DFT results

## IrPdSi2 (iridium palladium silicide) (Pmn21), (100)-oriented surface, thickness t = 5.2 Å
DFT (LDA) results
remark: doubtful: it includes the strain energy of another functional's geometry
surface formation energy: 2.27 J/m2

## rock-salt LuS (Fm-3m), (001) surface, 15.9 Å film
PET-OMAD-S (machine-learned potential) results
surface formation energy: 0.29 J/m2